Simulation summary

According to RPBE on rescaled PBEsol geometries, a free-standing 0.43 nm diameter [10-10] nanowire of Co (P63/mmc) (6 atoms per repeat, 300 K, current along the wire) (remark: not checked against measurements; a lower magnetic state may have been missed) has a ballistic conductance of 2.57 G₀, a ballistic conductance per cross-sectional area of 1.30 ×10¹⁵ S/m², a ratio to the bulk's ballistic conductance per area of 1.26, a ratio to the bulk's conductivity (at the same constant relaxation time) of 1.63 and a share of the ballistic conductance in the majority spin channel of 58 %.
According to r2SCAN, an In atom (bonded to 5 O; to 6 O without the defect; 2.44 Å from the defect) at an O vacancy (charge 0; the missing O was bonded to 2 In and 2 Zn; nearest metals In at 1.4 Å, Zn at 1.8 Å, In at 2.4 Å, Zn at 2.8 Å and In at 3.8 Å) in InGaZnO4 (amorphous) (remark: such values missed their lab check, which had only other elements; a learned potential made the glass; the sign means little, as η is near 1) has a quadrupole coupling C_Q of ¹¹⁵In of 208 MHz and a field-gradient asymmetry η of 0.94.
According to r2SCAN, an O atom (bonded to 3 In; 3.81 Å from the defect) at interstitial H (charge -1; as H on metal; nearest metals In at 1.8 Å, Zn at 1.9 Å, In at 2.7 Å, Zn at 2.8 Å and Zn at 3.6 Å) in a-InGaZnO (In:Ga:Zn = 5:1:3) (remark: such values missed their lab check; a learned potential made the glass; usually not the lowest form at this charge) has a quadrupole coupling C_Q of ¹⁷O of 4.94 MHz and a field-gradient asymmetry η of 0.23.
According to RPBE on r2SCAN+rVV10 geometries, Zn adatom on free-standing 1H-MoS2 monolayer with a θ = 21.8° 5-7 tilt GB featuring Mo-Mo bonds (remark: the same calculation in r2SCAN+rVV10 missed its lab check) has a binding energy (at its deepest site, against the free atom, positive if bound) of 0.35 eV, an energy relative to the free atom (at the transition state for passing through) of 0.64 eV, an energy relative to an adatom on the pristine sheet (at its deepest site) of -0.50 eV and an energy relative to an adatom on the pristine sheet (at the transition state for passing through) of 0.49 eV.